{"compound": "Li2Pb2S3", "space_group": "#12", "method": "PET-MAD-S 1.6 (machine-learned potential)", "compression modulus [GPa]": 28}
{"compound": "Sc3Hf2NbN6", "space_group": "#12", "method": "SevenNet-l3i5 (machine-learned potential)", "compression modulus [GPa]": 241}
{"compound": "LiNbO3-type lithium tantalate", "method": "SevenNet-l3i5+D3(BJ) (machine-learned potential)", "compression modulus [GPa]": 128, "experiment": "bulk modulus 125.9 GPa (single crystal, 298 K, constant E, Reuss value from measured single-crystal elastic constants)"}
{"compound": "CsRbNbVN4", "space_group": "F-43m", "method": "r2SCAN meta-GGA", "compression modulus [GPa]": 109}
{"compound": "SnGe4S2Te3", "space_group": "#160", "method": "PET-OMAD-S (machine-learned potential)", "compression modulus [GPa]": 40}
{"compound": "Pd3PtCd2", "space_group": "#123", "method": "r2SCAN meta-GGA", "compression modulus [GPa]": 154}
{"compound": "V3Ru2", "space_group": "#123", "method": "DFT (PBEsol)", "compression modulus [GPa]": 262}
{"compound": "V3WB8", "space_group": "P6/mmm", "method": "MACE-MPA-0 (machine-learned potential)", "compression modulus [GPa]": 324}
{"compound": "K2MgH3F", "space_group": "#71", "method": "DFT (PBEsol)", "compression modulus [GPa]": 28}
{"compound": "ScBi2SbTe6", "space_group": "Pm", "method": "rVV10", "compression modulus [GPa]": 32}
{"compound": "ZnAlAsSe", "space_group": "#160", "method": "MACE-MPA-0 (machine-learned potential)", "compression modulus [GPa]": 69}
{"compound": "CaPdP", "space_group": "#26", "method": "DFT (PBEsol)", "compression modulus [GPa]": 91}
{"compound": "K2Pb2AsSb", "space_group": "P3m1", "method": "MACE-MPA-0 (machine-learned potential)", "compression modulus [GPa]": 19}
{"compound": "SrCuNiP2", "space_group": "I-4m2", "method": "SevenNet-l3i5 (machine-learned potential)", "compression modulus [GPa]": 72}
{"compound": "MgHgZn6SeSTe6", "space_group": "#8", "method": "SevenNet-l3i5 (machine-learned potential)", "compression modulus [GPa]": 45}
{"compound": "Sc2FeCo3", "space_group": "#194", "method": "DFT (PBEsol)", "compression modulus [GPa]": 144}